Relaxed structures from a DFT study of interstitial O in GaAs (F-43m)

They can include metastable forms, forms that only their symmetry keeps from distorting, and reference structures, such as a clean host or a free molecule. Many lattices were held, and may come from another functional. Learned potentials proposed many of the starting structures, and made any amorphous part.

A supercell with the defect (32 As, 32 Ga and 1 O atoms, charge -2), relaxed in r2SCAN:
65
Lattice="0 0 -11.3358 11.3362 0 0 0 -11.3362 0" pbc="T T T"
Ga 11.324 -11.279 -11.321
Ga 2.845 -8.543 -11.325
Ga 8.526 -8.47 -11.3
Ga 5.708 -5.678 -11.325
Ga 8.447 -2.823 -11.32
Ga 5.637 -0.024 -11.3
As 9.986 -7.01 -9.995
As 4.176 -1.483 -9.995
As 1.416 -9.913 -9.881
As 7.087 -9.921 -9.921
As 4.251 -7.085 -9.919
As 7.079 -4.251 -9.881
As 9.92 -1.417 -9.92
As 1.414 -4.248 -9.79
Ga 8.5 -11.333 -8.491
Ga 5.672 -8.506 -8.498
Ga 11.288 -8.472 -8.531
Ga 2.845 -5.678 -8.461
Ga 8.526 -5.705 -8.534
Ga 5.639 -2.784 -8.532
Ga 11.322 -2.82 -8.454
Ga 2.871 -0.024 -8.534
As 4.249 -9.921 -7.083
As 9.934 -9.93 -7.074
As 1.417 -7.122 -7.091
As 7.087 -7.084 -7.083
As 4.289 -4.25 -7.092
As 9.882 -4.254 -7.089
As 1.419 -1.381 -7.089
As 7.096 -1.43 -7.074
Ga 5.68 -11.333 -5.669
Ga 8.5 -8.514 -5.67
Ga 11.324 -5.684 -5.724
Ga 2.85 -2.822 -5.724
Ga 2.871 -8.47 -5.644
Ga 5.636 -5.705 -5.645
Ga 8.541 -2.804 -5.629
Ga 11.306 -0.041 -5.629
As 1.417 -4.251 -4.395
As 1.419 -9.916 -4.288
As 9.92 -7.085 -4.25
As 7.081 -4.254 -4.288
As 4.25 -1.418 -4.25
As 7.096 -9.93 -4.236
As 4.175 -7.009 -4.185
As 10.017 -1.516 -4.155
Ga 5.638 -8.472 -2.882
Ga 8.543 -0.041 -2.865
Ga 2.85 -11.28 -2.846
Ga 11.322 -8.551 -2.848
Ga 8.445 -5.684 -2.846
Ga 5.716 -2.82 -2.848
Ga 2.609 -5.442 -2.62
Ga 0.226 -3.061 -2.608
As 4.289 -9.913 -1.417
As 9.882 -9.916 -1.416
As 1.415 -7.214 -1.421
As 7.078 -7.122 -1.417
As 9.776 -4.252 -1.417
O 1.412 -4.246 -1.422
As 4.379 -4.248 -1.42
As 7.083 -1.382 -1.415
As 1.416 -1.273 -1.418
Ga 0.215 -5.443 -0.226
Ga 2.608 -3.047 -0.225

A supercell with the defect (32 As, 32 Ga and 1 O atoms, charge -2), relaxed in PBEsol:
65
Lattice="0 0 -11.3358 11.3362 0 0 0 -11.3362 0" pbc="T T T"
Ga 11.324 -11.278 -11.32
Ga 2.845 -8.545 -11.325
Ga 8.526 -8.468 -11.297
Ga 5.712 -5.679 -11.325
Ga 8.444 -2.822 -11.319
Ga 5.635 -0.024 -11.297
As 9.992 -7.001 -10.003
As 4.166 -1.49 -10.004
As 1.416 -9.912 -9.879
As 7.087 -9.921 -9.921
As 4.25 -7.084 -9.92
As 7.078 -4.25 -9.879
As 9.92 -1.418 -9.92
As 1.414 -4.249 -9.793
Ga 8.501 -11.335 -8.491
Ga 5.672 -8.505 -8.498
Ga 11.284 -8.471 -8.533
Ga 2.845 -5.679 -8.459
Ga 8.526 -5.707 -8.535
Ga 5.637 -2.781 -8.533
Ga 11.323 -2.821 -8.452
Ga 2.873 -0.024 -8.535
As 4.249 -9.921 -7.083
As 9.934 -9.931 -7.073
As 1.416 -7.124 -7.092
As 7.087 -7.084 -7.083
As 9.879 -4.253 -7.089
As 4.291 -4.25 -7.093
As 1.419 -1.378 -7.09
As 7.096 -1.431 -7.074
Ga 5.68 -11.335 -5.669
Ga 8.501 -8.513 -5.669
Ga 11.324 -5.684 -5.726
Ga 2.851 -2.821 -5.726
Ga 2.873 -8.469 -5.644
Ga 5.635 -5.707 -5.644
Ga 8.546 -2.8 -5.625
Ga 11.303 -0.044 -5.625
As 1.417 -4.251 -4.396
As 1.419 -9.915 -4.292
As 9.92 -7.084 -4.25
As 7.081 -4.252 -4.292
As 4.25 -1.418 -4.25
As 7.097 -9.931 -4.235
As 4.166 -7 -4.179
As 10.03 -1.528 -4.141
Ga 5.638 -8.471 -2.886
Ga 8.545 -0.044 -2.867
Ga 2.851 -11.277 -2.847
Ga 11.322 -8.553 -2.848
Ga 8.444 -5.684 -2.847
Ga 5.718 -2.821 -2.848
Ga 2.613 -5.447 -2.625
Ga 0.228 -3.061 -2.607
As 4.291 -9.912 -1.418
As 9.878 -9.915 -1.415
As 1.414 -7.213 -1.42
As 7.078 -7.124 -1.419
As 9.775 -4.25 -1.418
O 1.411 -4.245 -1.423
As 4.377 -4.249 -1.42
As 7.08 -1.378 -1.415
As 1.417 -1.272 -1.418
Ga 0.209 -5.447 -0.222
Ga 2.613 -3.043 -0.221

A supercell with the defect (32 As, 32 Ga and 1 O atoms, charge -2), relaxed in RPBE:
65
Lattice="0 0 -11.3358 11.3362 0 0 0 -11.3362 0" pbc="T T T"
Ga 11.322 -11.275 -11.318
Ga 2.846 -8.549 -11.324
Ga 8.525 -8.469 -11.297
Ga 5.714 -5.68 -11.324
Ga 8.442 -2.82 -11.318
Ga 5.635 -0.023 -11.297
As 9.993 -6.998 -10.006
As 4.165 -1.491 -10.006
As 1.416 -9.912 -9.875
As 7.087 -9.921 -9.92
As 4.249 -7.083 -9.921
As 7.078 -4.25 -9.876
As 9.921 -1.419 -9.921
As 1.414 -4.249 -9.785
Ga 5.67 -8.504 -8.5
Ga 11.281 -8.47 -8.534
Ga 2.846 -5.68 -8.456
Ga 8.526 -5.707 -8.535
Ga 5.637 -2.779 -8.534
Ga 2.873 -0.024 -8.535
Ga 8.502 0 -8.493
Ga 11.321 -2.819 -8.449
As 4.25 -9.921 -7.083
As 9.933 -9.93 -7.074
As 1.416 -7.128 -7.093
As 7.087 -7.085 -7.083
As 9.876 -4.253 -7.088
As 4.295 -4.25 -7.094
As 1.419 -1.375 -7.088
As 7.096 -1.43 -7.074
Ga 8.502 -8.511 -5.668
Ga 11.322 -5.686 -5.729
Ga 2.852 -2.821 -5.729
Ga 5.677 0.001 -5.668
Ga 2.873 -8.469 -5.645
Ga 5.635 -5.707 -5.645
Ga 8.545 -2.799 -5.625
Ga 11.301 -0.043 -5.625
As 1.417 -4.252 -4.4
As 1.419 -9.916 -4.294
As 7.081 -4.253 -4.294
As 7.096 -9.93 -4.237
As 9.921 -7.083 -4.249
As 4.164 -6.998 -4.178
As 4.249 -1.419 -4.249
As 10.031 -1.529 -4.14
Ga 5.637 -8.47 -2.889
Ga 8.545 -0.043 -2.869
Ga 2.852 -11.276 -2.848
Ga 11.321 -8.556 -2.849
Ga 8.442 -5.685 -2.849
Ga 5.721 -2.819 -2.849
Ga 2.626 -5.46 -2.637
Ga 0.219 -3.052 -2.615
As 4.295 -9.911 -1.419
As 9.876 -9.916 -1.415
As 1.414 -7.22 -1.42
As 7.078 -7.127 -1.419
As 9.77 -4.251 -1.417
O 1.414 -4.248 -1.42
As 4.385 -4.249 -1.42
As 7.082 -1.375 -1.415
As 1.417 -1.267 -1.417
Ga 0.197 -5.46 -0.208
Ga 2.626 -3.031 -0.208
